Simulation summary

According to DFT-r2SCAN, Al-terminated CsCl-type NiAl(100) with one adsorbed Al atom per cell (lateral cell area of 131 Å²) (remark: not checked against measurements) has a fraction of reflected electrons that keep their in-plane wavevector of 0.69 and a fraction of electrons reflected into another band of 0.03. At the HSE06 on r2SCAN+rVV10 geometries level, antipolar Pbca HfO2 co-doped with 6.25% La on the cation sublattice and 3.12% F on the anion sublattice (zero external stress, random alloy modelled by one Hf30La2O62F2 SQS) (remark: not checked against measurements) shows an energy relative to the polar Pca21 phase of -6.1 meV per formula unit. At the RPBE level, a lone Ge ad-atom on Co(0001) (remark: the same calculation in r2SCAN+rVV10 missed its lab check on barriers) shows a hopping diffusion barrier in the easiest direction of 0.016 eV. According to DFT-r2SCAN, the antiphase boundary on (111) in Cu3Pt (Pm-3m) (with a shift of 1/2[1-10]) (remark: rough) has an expansion normal to the fault of 0.00 Å. At the DFT-HSE06 level, an O vacancy close to the interface of a HfO2/SiO2 gate stack on Si0.75Ge0.25(001) biaxially strained to match Si (2.2 Å into the amorphous SiO2 from interface 1, the upper (001) face of Si0.75Ge0.25 against SiO2, at a site bonded to 2 Si) (remark: one site in one model) shows a net spin moment (charge state +1) of 1 μB, a shortest distance across the vacancy, Si-Si (charge state +1) of 2.93 Å and a largest Hirshfeld spin of one atom, on Si (charge state +1) of 0.61 μB. According to DFT-r2SCAN, a Ga atom (neighbours O at 1.84, 1.90 and 1.91 Å; H at 1.53 Å; nearest metal Ga at 2.87 Å; 1.53 Å from the defect) at an O vacancy holding one H (charge -1; as H on metal; the missing O was bonded to 1 In, 2 Ga and 1 Zn; nearest metals Zn at 1.5 Å, Ga at 1.8 Å, Ga at 2.1 Å, Zn at 2.6 Å and In at 3.6 Å) in a-InGaZnO (In:Ga:Zn = 2:3:1) (remark: not checked against measurements; a learned potential made the glass; metals trap two of the electrons, and in HSE06 such forms are almost never as stable as charge +1; without the cell's charged background, about 0.2 eV higher per unit of positive charge; with the core hole its sign may differ) has an initial-state Ga 1s binding-energy shift (relative to its element's mean in the defect-free film) of 0.17 eV and an initial-state Ga 1s binding-energy shift (relative to the same atom without the defect) of 0.14 eV. At the PBEsol on r2SCAN+rVV10 geometries level, a shorted capacitor of tetragonal (P4mm) PbTiO3 (001) between Ir-ended IrAl(001) electrodes (17 cation planes thick, ending in PbO, CsCl-type IrAl strained to fit the film, abrupt single-domain model) (remark: the same calculation in HSE06 missed its lab check; the electrode is strained by up to 8.3%; sensitive to the k-mesh) shows an electron barrier (interface that the polarization points away from) of 0.68 eV, an electron barrier (interface that the polarization points toward) of 0.64 eV, a hole barrier (interface that the polarization points away from) of 1.01 eV and a hole barrier (interface that the polarization points toward) of 1.04 eV. At the PBE0-D3(BJ)//ωB97X-D3(BJ) level, the AlCl2(C2H4)⁻ + Cl dissociation channel of electron attachment to an isolated AlCl3(C2H4) molecule (remark: not checked against measurements) shows a thermochemical threshold energy at 0 K of 2.26 eV.